At the RPBE level, P in fcc Rh (at the Σ3 (111)[1-10] coherent twin STGB) (solute concentration per unit boundary area: 1.33 nm⁻²) (remark: the same calculation in r2SCAN missed its lab check) shows an E_seg at the most stable site (reference: most stable site in bulk Rh, negative = bound) of -0.07 eV.
According to HSE06 on r2SCAN geometries, an extra Mo atom in amorphous HfAl2O5 (charge +4, Fermi level at mid-gap, mean over cells' lowest sites) (remark: not checked against measurements; a learned potential made the glass; the glass settled further in some cells) has an insertion energy relative to an isolated Mo atom of -3.33 eV.
According to DFT-r2SCAN, aluminium nitride in P6_3mc, #186 (wurtzite, under hydrostatic tensile stress) has a hydrostatic tensile stress at a mean linear strain of 12% of 36.7 GPa, a hydrostatic tensile stress at a mean linear strain of 13% of 37.5 GPa, a hydrostatic tensile stress at a mean linear strain of 13.5% of 37.7 GPa and a hydrostatic tensile stress at a mean linear strain of 13.8% of 37.7 GPa.
At the DFT-HSE06 level, an O vacancy near the interface of orthorhombic Hf0.5Zr0.5O2(100) on amorphous SiO2 (layer: amorphous SiO2, distance from interface 1: 5.7 Å, bonded atoms: 2 Si) (remark: one site in one model; a metastable level; includes a wider rearrangement of the stack; not converged with the cell's size; this method missed its lab check; includes rebonding) shows a vertical level above valence band of orthorhombic Hf0.5Zr0.5O2 (charge +1 to +2) of 1.14 eV, a relaxation energy after the vertical transition from charge +1 to +2 of 2.24 eV and a ΔQ (+2/+1) of 10.1 amu^½ Å.
According to a collision-limit estimate on r2SCAN-D4//PBE0-D3(BJ), the gas-phase reaction Si(OSiMe3)4 → Si(OSiMe3)3 + OSiMe3 (remark: not checked against measurements) has an upper bound on log10(k∞/s⁻¹) at 200 °C of -43.2, an upper bound on log10(k∞/s⁻¹) at 300 °C of -32.1 and an upper bound on log10(k∞/s⁻¹) at 400 °C of -24.3.
According to DFT (LDA), SnS-structured monolayer GeSe (at +4% biaxial strain, in a form with the cell's two metals shifted opposite ways, on the polar form's lattice) (remark: not checked against measurements) has a relative energy (polar phase set to zero) of 89.39 meV per 4-atom cell.
At the DFT-HSE06 level, a defect pair of carbon incorporated on the oxygen sublattice and carbon incorporated on the oxygen sublattice in baddeleyite-type hafnium dioxide (most favourable atomic arrangement for each defect charge) (remark: not checked against measurements) shows a lowest principal value of the force dipole tensor at defect charge q = 0 (positive when it dilates the crystal) of 0.6 eV, an intermediate principal elastic dipole component, charge 0 (sign convention: positive = expansive) of 8.5 eV and a maximum eigenvalue of the elastic dipole tensor Pij for q = 0 (positive = expansive) of 21.3 eV.
According to HSE06-D3(BJ) on r2SCAN+rVV10 geometries, one S atom on freestanding N-doped porous graphene (one C₆ ring removed, N substituting for the 6 rim atoms) (remark: barely checked against measurements) has an E_ads at the preferred site (vs. isolated atom, > 0 if bound) of 1.51 eV.
According to optB88-vdW//r2SCAN+rVV10, the reaction HfCl4 → HfCl3* + Cl* at a full inhibitor layer of butyl(dimethylamino)dimethylsilane (bound by SiMe2(nBu)(NMe2) → SiC8H20N* + ½ H2; 2.0 per nm²) on bare W(110) surface (1.48 nm² supercell) (remark: not checked against measurements; from a constrained structure, not a true saddle; the inhibitors move aside, over an unknown barrier; the top may be a constrained point on the way into the layer) has a TS energy relative to separated reactants of -0.74 eV and a change in transition-state energy due to the inhibitor (inhibited − uninhibited, most favorable site on each) of 1.70 eV.
At the optB88-vdW//rev-vdW-DF2 level, an adlayer of CO on Ru(0001) (1.02 nm² cell) (remark: a forced packing, past saturation) shows an average binding energy per adsorbate at 17.7 per nm², with negative meaning bound of -0.85 eV.
At the PBE0-D3(BJ)//ωB97X-D3(BJ) level, the gas-phase dissociative electron attachment e⁻ + Mo(iPr)Cl5 → MoCl5⁻ + iPr (remark: not checked against measurements) shows a thermochemical threshold at 0 K of -3.67 eV.
At the ωB97M-V//ωB97X-D3(BJ) level, gaseous GeCl3(NSi2H6) (name: trichloro(disilylamino)germane) (remark: not checked against measurements) shows a VIE of 10.13 eV, an adiabatic IP of 9.46 eV, a vertical first electron affinity of 0.11 eV, an adiabatic electron affinity of 1.71 eV and a vertical detachment energy of the anion of 3.59 eV.
At the transition-state theory on r2SCAN+rVV10 level, the reaction ethanedithiol → C2H5S2* + H* (by S-H scission, on the surface's metal atoms; ethanedithiol = 1,2-ethanedithiol) on clean TiN (100) facet (A = 1.16 nm², P = 10 Pa) (remark: this method missed its lab check on sticking probabilities; a structure isn't fully relaxed; its electronic state is in doubt; with estimated vibrations) shows an Arrhenius activation energy of the surface reaction starting from the adsorbed state at 250 °C of 0.47 eV, a log₁₀ of the Arrhenius prefactor for the surface reaction starting from the adsorbed state, in s⁻¹, at 250 °C of 12.5 and a base-10 logarithm of the unimolecular rate constant from the adsorbed state in s⁻¹ at 250 °C of 7.9.
At the DFT-r2SCAN level, an O atom (bonded to 1 Ga and 2 Zn at 1.81 to 1.89 Å) in a-InGaZnO4 model prepared by cooling at 3 K/ps (undefected host, quenched structure no. 4) (remark: such values missed their lab check; a learned potential made the glass) shows a ¹⁷O C_Q of 4.55 MHz and a ηQ of 0.72.
At the transition-state theory on CCSD(T)//PBE0-D3(BJ) level, the gas-phase reaction Bi(NMe2)3 → BiH(NMe2)2 + MeN=CH2 (remark: not checked against measurements) shows a decadic logarithm of k∞ in s⁻¹ at a temperature of 200 °C of -9.2, a decadic logarithm of k∞ in s⁻¹ at a temperature of 300 °C of -5.2 and a decadic logarithm of k∞ in s⁻¹ at a temperature of 400 °C of -2.4.
According to a collision-limit estimate on ωB97M(2)//PBE0-D3(BJ), the gas-phase reaction [GaH2(NMe2)]2 → 2 GaH2(NMe2) (remark: not checked against measurements) has an upper bound on log10(k∞/s⁻¹) at 200 °C of -1.8, an upper bound on log10(k∞/s⁻¹) at 300 °C of 1.9 and an upper bound on log10(k∞/s⁻¹) at 400 °C of 4.4.
According to DFT-HSE06, Cu on Y's site in cubic Y2O3 in Ia-3 (in its lowest form at each charge) (remark: the supercell may bias an open shell's anisotropy; not checked against measurements) has an ε(-1/-2) − E_VBM at ΔV/V = -1.5% (hydrostatic) of 3.641 eV, an ε(-1/-2) − E_VBM at ΔV/V = +1.5% (hydrostatic) of 3.406 eV, a charge transition level ε(-1/-2) relative to the VBM at -2% biaxial strain in the (001) plane, most favorable defect orientation of 3.606 eV, a charge transition level ε(-1/-2) relative to the VBM at +2% biaxial strain in the (001) plane, most favorable defect orientation of 3.269 eV, an ε(-1/-2) − E_VBM for the lowest-energy orientation under [110] uniaxial stress at -1% strain of 3.560 eV and an ε(-1/-2) − E_VBM for the lowest-energy orientation under [110] uniaxial stress at +1% strain of 3.504 eV.
According to transition-state theory on ωB97M-V//r2SCAN+rVV10, tricarbonyl(cycloheptatriene)molybdenum adsorbed on a full inhibitor layer of butylphosphonic acid (bound by BuPO3H2 + OH* → PC4H10O3* + H2O; 3.4 per nm²), less one molecule per cell, on amorphous SiO2 with 4.1 OH per nm² (1.45 nm² cell) (remark: not checked against measurements; one patch of a glass that a learned potential made; the slab has a lower form; with estimated vibrations) has an Arrhenius E_des for intact molecular desorption at 250 °C of 0.67 eV, a log10 of the first-order rate constant for molecular desorption in s⁻¹ at 150 °C of 10.0, a log10 of the first-order rate constant for molecular desorption in s⁻¹ at 250 °C of 11.5 and a log10 of the first-order rate constant for molecular desorption in s⁻¹ at 350 °C of 12.5.
At the HSE06-D3(BJ)//r2SCAN+rVV10 level, the reaction Mg* + 2 F* + HI(g) → Mg vacancy + MgFI(g) + HF(g) at a top Mg atom (originally bonded to 5 F) on (110) facet of MgF2 (1.58 nm² surface cell) (remark: r2SCAN+rVV10 missed its lab check on which materials etch) shows an energy change of the overall reaction per etched atom of 5.57 eV.
Experimentally, SiC (4H, P63mc) has a defect level below the conduction band of 127 meV (for As, donor, cubic site). At the r2SCAN with HSE06 band edges + a hydrogenic model with r2SCAN's band mass level, As on C's site in 3C-SiC in F-43m (remark: this method missed its lab check) shows an E(+1/0) - E_VBM of 2.19 eV and an E_CBM - E(+1/0) of 0.04 eV.
At the DFT-PBEsol level, polar o-ZrO2 with 6.25% of the cations replaced by Ca and 3.12% of the O sites left vacant as compensation (zero stress, one Zr30Ca2O62 special quasirandom structure (SQS)) (remark: not checked against measurements; the polar phase is strongly distorted) shows a BH of 203 GPa and an isotropic aggregate shear modulus, (GV + GR)/2 of 84 GPa.
According to scalar-relativistic r2SCAN, a pair of neutral Na and Br atoms in vacuum (lowest state found, positive when the dipole vector (− to +) points toward Br) has a dipole moment at R = 1.8 Å of -6.55 D and a dipole moment at R = 2 Å of -7.15 D.
According to DFT-r2SCAN, HfO2 in the tetragonal P42/nmc phase with 25% tin substitution on the cation sublattice (zero stress, one Hf24Sn8O64 special quasirandom structure (SQS)) (remark: the same calculation in r2SCAN+rVV10 missed its lab check; the tetragonal cell is distorted, and is tetragonal only on average) has a mean static relative permittivity at constant strain of 38.3, an ε_min^S (static, smallest principal value) of 15.9, an intermediate principal static dielectric constant (strain-clamped) of 40.9 and a largest principal static dielectric constant at fixed strain of 58.1.
At the DFT-r2SCAN level, C impurity at the Ru(0001)/Ti(0001) CSL interface (energetically preferred interstitial position, 1.01 nm² per solute atom, surface-cell ratio 16:13, rotation angle 13.9°, 2.2% and 2.2% strain applied to Ti) (remark: not checked against measurements; an idealized interface, with no sites tried inside the Ti; a lower, rearranged form isn't counted) shows a segregation energy from interstitial solution in bulk ruthenium (negative when the solute is bound) of -2.14 eV.
According to HSE06 on r2SCAN geometries, an O atom (bonded to 2 In and 2 Zn; 3.09 Å from the defect) at an O vacancy holding one H (charge -1; as H on metal; the missing O was bonded to 2 In, 1 Ga and 1 Zn; nearest metals Ga at 2.0 Å, In at 2.2 Å, In at 2.2 Å, Zn at 2.3 Å and In at 3.4 Å) in amorphous In-Ga-Zn oxide (In:Ga:Zn = 5:1:3) (remark: such values missed their lab check; a learned potential made the glass; it may ionize in a larger cell; metals trap two of the electrons, and in HSE06 such forms are almost never as stable as charge +1) has a ¹⁷O C_Q of 1.38 MHz.
According to DFT-r2SCAN, an amorphous HfO2 layer between TiN(001) electrodes (heterointerface 1) (remark: one small model of the interface; the same calculation in HSE06 failed its lab check) has an electron Schottky barrier height at the metal/oxide interface of 1.04 eV.
At the ωB97M-V//ωB97X-D3(BJ) level, the gas-phase electron-impact dissociative ionization C2HF5 + e⁻ → F⁺ + CHF2CF2 + 2e⁻ (parent molecule: pentafluoroethane) shows a thermochemical threshold at 0 K of 22.83 eV.
According to harmonic transition-state theory on r2SCAN+rVV10//rev-vdW-DF2, the Ir(CH2CHCH2)(CO)3* → Ir(CH2CCH2)(CO)3* + H* step on the Si-terminated IrSi(011) slab (axes b < a < c) (remark: the same calculation in rev-vdW-DF2 missed its lab check on barriers) has a log10 k_fwd (s⁻¹) at 200 °C of -1.2, a log10 k_fwd (s⁻¹) at 300 °C of 1.3, a log10 k_fwd (s⁻¹) at 400 °C of 3.2, a log10 of the backward rate constant in site⁻¹ s⁻¹ at 300 °C and unit coverages of -3.6 and a log10 of the reactive sticking probability at 300 °C of 0.0.
According to HISS, substitutional F at the O site in a-InGaZnO with In:Ga:Zn = 4:1:1 (O site with Ga–O = 1.82 Å and In–O = 2.11, 2.17 Å before defect formation, EF = E_CBM, chemical potentials from ½F2 and ½O2) (remark: a learned potential made the glass; not checked against measurements; one site in one model) has a formation energy at charge +1 of -0.96 eV and a formation energy at charge -1 of 1.68 eV.
According to DFT-HSE06, the H interstitial at SiO2/4H-SiC interfaces on the two polar faces (1.0 Å into the 4H-SiC from interface 1, the Si face, (0001), of 4H-SiC against SiO2, bonded to 1 C + 1 Si at charge +1, bonded to 3 Si at charge -1) (remark: one site in one model; a metastable level; its depth differs with its charge; this method missed its lab check; includes rebonding) has an E_opt(-1 → 0) above EV of 4H-SiC of 0.46 eV, a relaxation energy after the vertical transition from charge -1 to 0 of 0.81 eV and a ΔQ (0/-1) of 6.0 amu^½ Å.
At the transition-state theory on PBE0-D3(BJ) level, the gas-phase reaction La(NEt2)3 + NH3 → La(NH2)(NEt2)2 + HNEt2 (remark: not checked against measurements; the saddle lies below the separated products; the reactants first form a complex; the barrier from the reactants' complex may be much higher) shows a log10(k_obs/s⁻¹) under pseudo-first-order conditions, 100 Pa co-reactant, 300 °C of 6.3 and a log10(k_obs/s⁻¹) under pseudo-first-order conditions, 100 Pa co-reactant, 400 °C of 5.8.
At the B2GP-PLYP-D3(BJ)//ωB97X-D3(BJ) level, dissociative electron ionisation of an isolated RhCl(CO) molecule into Rh(CO)⁺, atomic chlorine and 2 outgoing electrons (remark: not checked against measurements; a ground state's spin is unsure) shows a thermochemical threshold at 0 K of 11.12 eV.